Crystal & Symmetry & System & Theory & Remark & Total magnetic moment per atom [μ_B/atom] \\
\hline
monoclinic LiCoF4 & P21/c & +1% axial strain in the [100] direction & PBE & not the ground state & 0.7 \\
trigonal MgCoO2 & P3m1 & - & PBEsol & not the ground state & 0.7 \\
CuFeNi6 & Cmmm & - & PBEsol & - & 0.8 \\
cubic Laves phase EuAl2 & - & - & LDA (VWN) & - & 2.3 \\
orthorhombic CeCuZn & Imm2 & - & PBE & doubtful & 0.2 \\
orthorhombic MnFePtNi & Pmmm & biaxial ε∥ = +1.5%, (001) plane & SCAN & - & 2.0 \\
orthorhombic FeSbO4 & Cmmm & +2.4% axial strain in the [010] direction & HSE06 & - & 0.0 \\
Mn4Se3Te & - & freestanding sheet, ε = +1.5% along the shortest lattice translation, zero transverse strain & PBEsol & - & 0.7 \\